DFT results

When a nanosheet of MoReS₄ (space group Cm) (layer count 1) is calculated with r2SCAN+rVV10+SOC, the theoretical band-gap energy is 0.40 eV.
We ran HSE06 on the (010) surface of Mg₄La₂PtCu (space group Amm2) (slab thickness = 6.5 Å) and found that its theoretical band-gap energy is 0.00 eV.
We ran GW (G₀W₀@PBE) on ScInGaAlN4 (space group Pm) and found that its theoretical band-gap energy is 2.77 eV.
When the (100) surface of CaZn₃Ge₂ (space group C2/m) (slab thickness = 7.2 Å) is calculated with r2SCAN, the theoretical band-gap energy is 0.00 eV.
When the (001) surface of Hf8Al (space group I4/mmm) (6.4 Å film) is calculated with MS-PBEl, the theoretical band-gap energy is 0.00 eV.
When the (101̄0) surface of Zr₂VFe₃ (space group P6₃/mmc) (slab thickness = 13.0 Å) is calculated with WC (remark: doubtful), the theoretical band-gap energy is 0.00 eV.
We ran HSE06 on Mg₄Pt₅Al (space group P4/mmm) and found that its theoretical band-gap energy is 0.00 eV.
When PdCo2Ge2 (space group P4/mbm) is calculated with HSE06, the theoretical band-gap energy is 0.00 eV.
When the (110) surface of Ga₂GeS (space group I4̄2d) (slab thickness = 11.9 Å) is calculated with PBEsol, the theoretical band-gap energy is 0.83 eV.
We ran HSE06 on ScVSb (space group Pnma) and found that its theoretical band-gap energy is 0.00 eV.
We ran HISS on the (110) surface of Sr2Sn3O8 (space group C2/m) (16.7 Å film) and found that its theoretical band-gap energy is 4.45 eV.
We ran PBEsol on the (100) surface of LiCdPSe₄ (space group I4̄) (slab thickness = 15.4 Å) and found that its theoretical band-gap energy is 1.75 eV.
When Rb₂ZrBr₅Cl (space group I4mm) is calculated with HSE06, the theoretical band-gap energy is 3.95 eV.
We ran vdW-DF-C09 on Y8Co3IrPd2 (space group Pm) and found that its theoretical band-gap energy is 0.00 eV.
When Hf3TaSiC (space group Aem2) is calculated with HSE06, the theoretical band-gap energy is 0.00 eV.
We ran PBEsol+DMFT on a (001)-oriented slab of CoCr₂Te₄ (roughly 12 angstroms thick, using the ordered phase's crystallographic axes) and found that its theoretical band-gap energy is 0.00 eV.
We ran AM05 on MnPdNi (space group P-6m2) and found that its theoretical band-gap energy is 0.00 eV.
We ran HSE06 on the (11-20) surface of BaCeN2 (space group P63/mmc) (7.3 Å film) and found that its theoretical band-gap energy is 1.30 eV.
We ran MGGAC on RbKS (space group Pnma) and found that its theoretical band-gap energy is 3.44 eV.
We ran HSE06 on the (100) surface of CaMgP (space group I4/mmm) (slab thickness = 8.2 Å) and found that its theoretical band-gap energy is 0.29 eV.
We ran HSE06 on Nb₂VCr (space group Cmmm) and found that its theoretical band-gap energy is 0.00 eV.
When the (100) surface of TaFe₂Pt (space group I4̄m2) (slab thickness = 3.7 Å) is calculated with HSEsol, the theoretical band-gap energy is 0.00 eV.
When Ta₂MoPd (space group P4/mmm) is calculated with HSE06, the theoretical band-gap energy is 0.00 eV.
We ran HSEsol on PtPd4Cu4 (space group I4/mmm) and found that its theoretical band-gap energy is 0.00 eV.
We ran r2SCAN+SOC on the (100) surface of TiRhSi (space group Pnma) (slab thickness = 12.4 Å) and found that its theoretical band-gap energy is 0.00 eV.
We ran HSE06 on the (100) surface of Ru₅Rh (space group C2/m) (slab thickness = 12.3 Å) and found that its theoretical band-gap energy is 0.00 eV.
We ran WC on Cd₂ZnHgSe₂Te₂ (space group Cm) and found that its theoretical band-gap energy is 0.00 eV.
When VIr₂Zn (space group P4/mmm) is calculated with HSE06, the theoretical band-gap energy is 0.00 eV.
When the (010) surface of MgCd₅Te₆ (space group Cm) (slab thickness = 20.6 Å) is calculated with HSE06, the theoretical band-gap energy is 2.05 eV.
When the (110) surface of V₂MoAu (space group P4/mmm) (slab thickness = 8.8 Å) is calculated with HSE06, the theoretical band-gap energy is 0.00 eV.
We ran HSEsol on the (100) surface of LiSrBi (space group Pnma) (slab thickness = 4.0 Å) (remark: doubtful: the cells may differ in a second way, such as a distortion that only some of them made, so their differences needn't come from the stated change) and found that its theoretical band-gap energy is 1.27 eV.
When Ba3P2S8 (space group P-3m1) is calculated with SG4, the theoretical band-gap energy is 2.00 eV.